With mBEEF, we obtain for hexagonal Ca2NI (P6_3/mmc) a theoretical lowest direct band-gap energy E_dir of 2.942 eV.
Calculations on tetragonal HfSiS4 (I4_1/amd) with HSE06 hybrid DFT yield a theoretical lowest direct band-gap energy E_dir of 2.920 eV and a hole eff. mass (directional harmonic avg.) of 0.913 m0.
Calculations on tetragonal ZnGa2SiN4 (I-42m) with HSE06 hybrid DFT yield a theoretical lowest direct band-gap energy E_dir of 3.943 eV.
Calculations on RbK2NaI4 (P2/m) with r2SCAN meta-GGA yield a theoretical lowest direct band-gap energy E_dir of 4.340 eV.